Within PBE0-D3(BJ), the gas-phase reaction Ti(NMe2)(OMe)3 → Ti(NMe2)(OMe)2 + OMe is found to have a reactant Ti-O distance to the leaving group of 1.799 Å, a Wiberg-Mayer bond order to the leaving group (total) of 0.94, an inverse compliance constant of the breaking bond of 345 N/m, a QTAIM charge of the leaving ligand in the reactant of -0.60 e and an electronic bond dissociation energy without fragment relaxation of 453 kJ mol⁻¹. Within PBE0-D3(BJ), the gas-phase reaction Ti(NEt2)(OMe)3 → Ti(NEt2)(OMe)2 + OMe is found to have a reactant Ti-O distance to the leaving group of 1.802 Å, a Wiberg-Mayer bond order to the leaving group (total) of 0.94, an inverse compliance constant of the breaking bond of 344 N/m, a QTAIM charge of the leaving ligand in the reactant of -0.60 e and an electronic bond dissociation energy without fragment relaxation of 453 kJ mol⁻¹.